Calculated properties

[r2SCAN+rVV10] IrPt3GeSi3 (Pm, No. 6) (remark: doubtful: it includes the strain energy of another functional's geometry): E_f = -0.7 eV/atom
[PBE+U] Fe3SmBa2O7 (Fmm2, No. 42): E_f = -2.5 eV/atom